TaWN (P3m1) | DFT-PBEsol | resistivity times mean free path, ρλ (mean over directions): 6.356 10⁻¹⁶ Ω m² | resistivity times mean free path, ρλ (in the basal plane): 6.936 10⁻¹⁶ Ω m² | resistivity times mean free path, ρλ (along c): 5.446 10⁻¹⁶ Ω m² | Poisson's ratio (Hill average): 0.354 | longitudinal speed of sound in a polycrystal: 5.220 km/s | transverse speed of sound in a polycrystal: 2.478 km/s
alpha-GeTe (R3m), +2.4% biaxial strain in the (0001) plane, other dimensions held | DFT-PBE | computed smallest direct gap: 0.794 eV